Calculated properties

1. Sc2ZrZn [P4/mmm], neutral Zn vacancy, 32-atom cell, from the pure elements: DFT (LDA) (remark: doubtful: it includes the strain energy of another functional's geometry) energy of formation 1.74 eV
2. Ge2Si13C [Cm], neutral Si vacancy (VSi) (site 10 of 13), 32-atom cell, chemical potentials of the pure elements: DFT-HSE06 (remark: doubtful: it includes the strain energy of another functional's geometry) energy of formation 3.33 eV
3. antiperovskite Na3TeH, neutral interstitial Cu atom (Cu_i), 40-atom cell, chemical potentials of the pure elements: r2SCAN+rVV10 (remark: doubtful) energy of formation 3.27 eV
4. CaPt4Ge2 [P4_2/mnm], neutral interstitial H atom (H_i), 28-atom cell, chemical potentials of the pure elements: MACE-MPA-0 (machine-learned potential) energy of formation 0.29 eV
5. ScNi4As2 [P4_2/mnm], neutral As vacancy (VAs), 28-atom cell, chemical potentials of the pure elements: DFT-r2SCAN energy of formation 2.98 eV
6. Pb7SeTe6 [I4/mmm], neutral Te vacancy (site 3 of 3), 28-atom cell, from the pure elements: r2SCAN+rVV10 energy of formation 2.08 eV
7. MgSc2Sn [P4/mmm], neutral Sn vacancy (VSn), 32-atom cell, chemical potentials of the pure elements: r2SCAN+D3(BJ) energy of formation 4.01 eV
8. AuAl [P4/nmm], neutral Al vacancy (VAl), 32-atom supercell, Al-rich conditions: MACE-MPA-0 (machine-learned potential) energy of formation 0.87 eV